First-principles data

Calculations on BaTi3O6 (P4/mmm) with DFT-PBE yield an atomic volume of 12.2 Å^3/atom. With SevenNet-l3i5 (machine-learned potential), we obtain for TaMoCo4 (F-43m) an atomic volume of 12.4 Å^3/atom.